{"formula": "monoclinic zirconia", "case": "Sc on the Zr site, charge state -1", "xc": "r2SCAN", "remark": "such values missed their lab check", "initial-state ΔEB(O 1s), defective minus perfect crystal, for a single atom 2.1 Å from the defect centre (lower signed value of 2 site types there) [eV]": -0.46, "initial-state O 1s core-level shift (CLS, binding-energy scale) from pristine bulk for one atom in the shell 2.1 Å from the defect center, higher in value of the shell's 2 site classes [eV]": -0.40, "O 1s binding-energy shift from the defect-free crystal in the initial-state approximation (average of 3 atoms 2.2 Å from the defect center) [eV]": -0.39, "initial-state ΔEB(O 1s), defective minus perfect crystal, for a single atom 2.3 Å from the defect centre (lower signed value of 2 site types there) [eV]": -0.40, "initial-state O 1s core-level shift (CLS, binding-energy scale) from pristine bulk for one atom in the shell 2.3 Å from the defect center, higher in value of the shell's 2 site classes [eV]": -0.30, "initial-state O 1s core-level binding energy shift relative to the pristine crystal for an atom 3.6 Å from the defect center [eV]": -0.18}
{"formula": "β-gallium oxide", "case": "Zn on the Ga site, -1 charge state, on the gallium site with 6 oxygen neighbors between 1.94 and 2.07 Å", "xc": "r2SCAN", "remark": "such values missed their lab check", "O 1s binding-energy shift from the defect-free crystal in the initial-state approximation (average of 3 atoms 2.0 Å from the defect center) [eV]": -0.80, "initial-state O 1s core-level binding energy shift relative to the pristine crystal for an atom 2.1 Å from the defect center [eV]": -0.69, "O 1s binding-energy shift from the defect-free crystal in the initial-state approximation (average of 2 atoms 2.2 Å from the defect center) [eV]": -0.72}
{"formula": "monoclinic hafnium oxide", "case": "As on the O site, -1 charge state, on the oxygen site with 3 hafnium neighbors between 2.04 and 2.14 Å", "xc": "r2SCAN", "remark": "such values missed their lab check", "initial-state ΔEB(O 1s), defective minus perfect crystal, for a single atom 3.2 Å from the defect centre (lower signed value of 2 site types there) [eV]": -0.13, "initial-state O 1s core-level shift (CLS, binding-energy scale) from pristine bulk for one atom in the shell 3.2 Å from the defect center, higher in value of the shell's 2 site classes [eV]": -0.06, "initial-state O 1s core-level binding energy shift relative to the pristine crystal for an atom 4.7 Å from the defect center [eV]": -0.32}
{"formula": "α-quartz silica", "case": "C-F pair (C_{O}–F_{i}), charge state -1", "xc": "r2SCAN", "remark": "such values missed their lab check", "initial-state O 1s core-level binding energy shift relative to the pristine crystal for an atom 2.7 Å from the defect center [eV]": -1.18, "O 1s BE shift vs. the defect-free crystal in the initial-state approximation (single atom 2.9 Å from the defect centre, 3rd highest in value of 3 environments at this distance) [eV]": -1.28, "initial-state O 1s core-level shift (ΔBE) from pristine bulk for one atom in the shell 2.9 Å from the defect center, ranked 2nd of the shell's 3 site classes by decreasing value [eV]": -1.22, "initial-state ΔEB(O 1s) w.r.t. perfect crystal (mean of 2 atoms at r = 2.9 Å from defect center, highest-valued of 3 site types at this r) [eV]": -0.90, "initial-state O 1s core-level binding energy shift relative to the pristine crystal for an atom 3.1 Å from the defect center [eV]": -0.88, "initial-state O 1s core-level binding energy shift relative to the pristine crystal for an atom 3.2 Å from the defect center [eV]": -0.79}
{"formula": "c-indium oxide", "case": "Pd on the In site, defect charge +1, at the In position coordinated by 6 oxygen atoms at 2.18 Å", "xc": "r2SCAN", "remark": "such values missed their lab check", "O 1s binding-energy shift from the defect-free crystal in the initial-state approximation (average of 6 atoms 2.0 Å from the defect center) [eV]": 0.93, "O 1s binding-energy shift from the defect-free crystal in the initial-state approximation (average of 2 atoms 4.1 Å from the defect center) [eV]": 0.38}
{"formula": "α-alumina", "sg": "R-3c", "case": "Pd on the Al site, charge state +1", "xc": "r2SCAN", "remark": "such values missed their lab check", "initial-state O 1s core-level binding energy shift relative to the pristine crystal, averaged over 3 atoms at 2.0 Å from the defect center (lower value of 2 inequivalent site types at that distance) [eV]": 1.25, "initial-state O 1s core-level binding energy shift relative to the pristine crystal, averaged over 3 atoms at 2.0 Å from the defect center (higher value of 2 inequivalent site types at that distance) [eV]": 1.59, "O 1s binding-energy shift from the defect-free crystal in the initial-state approximation (average of 3 atoms 3.2 Å from the defect center) [eV]": 0.40}